Simulation summary

As measured, ZrO2 (phase not stated) has a band gap of 5.8 eV (gate oxide). ZrO$_{2}$ [Pbcn] (+2.25% [100]/[001] shear strain) was studied in DFT-PBEsol, where its theoretical E$_{g}$ equals 3.75 eV.
ScInO$_{3}$ [R$\bar{3}$] ((0001) plane strained biaxially by +1%, remaining dimensions unchanged) was studied in DFT-HSE06, where its theoretical smallest direct gap equals 4.450 eV.